r2SCAN meta-GGA run on N grain-boundary diffusion in fcc Rh along the Σ5 (210)[001] symmetric tilt boundary (remark: this method missed its lab check) finished: solute segregation energy from the preferred site in bulk rhodium (negative for binding) = -1.18 eV